crystal  system  functional  minimum N–Si bond length [angstrom]  longest N-Si bond distance [angstrom]
bare (10-10)-oriented β-Si3N4 surface  surface N atom (bonded to 4 Si; 1.9 Å below the surface's top heavy atom; one of 3 alike)  r2SCAN+rVV10  1.84  2.11